First-principles data

r²SCAN+rVV10 with HSE06 band edges run on C(110) [Fd3̄m] on top of Ba₂BiSbO₆(101̄4) [R3̄] finished: barrier height for holes going from C to Ba₂BiSbO₆ = -0.0542 eV, barrier height for electrons going from Ba₂BiSbO₆ to C = 2.55 eV
r²SCAN+rVV10 with HSE06 band edges run on P42/nmc HfO2(001) on Fd-3m Ca2Ta2O7(110), fit 2 finished: barrier height for holes going from HfO₂ to Ca₂Ta₂O₇ = -1.15 eV, barrier height for electrons going from Ca₂Ta₂O₇ to HfO₂ = 1.44 eV